DFT results

[r2SCAN] Cl substituting for Al at the Σ5 (310)[001] symmetric tilt grain boundary in θ-CuAl2, 1.1 solute atoms/nm² (remark: not checked against measurements; may include another fault beside the boundary): lowest segregation energy relative to the same kind of site in bulk CuAl2 (negative if bound) = -1.30 eV